Calculated properties

r2SCAN on HSE06 geometries gives ruthenium on the zirconium site (Ru(Zr)) in monoclinic zirconia (charge -3, spin 1/2, about C1 symmetry, nucleus: Zr with 7 O at 1.98 to 2.30 Å, 3.65 Å from the atom with the most spin) (remark: this charge is never the stable one) a net spin on the atom (in its Voronoi cell) of 0.009 electrons.
HSE06 hybrid DFT predicts that a vacancy of O next to a vacancy of Y in cubic Y2O3 in Ia-3 (charge 0, spin 1/2, on the Y site with 6 O at a mean 2.28 Å, about C1 symmetry, nucleus: Y with 6 O at 2.21 to 2.36 Å, 2.34 Å from the atom with the most spin) (remark: this charge is never the stable one) has a net spin on the atom (in its Voronoi cell) of -0.007 electrons, a net s spin on the atom (in its PAW sphere) of -0.001 electrons, a net p spin on the atom (in its PAW sphere) of -0.004 electrons, a net d spin on the atom (in its PAW sphere) of -0.009 electrons and a net f spin on the atom (in its PAW sphere) of 0.001 electrons.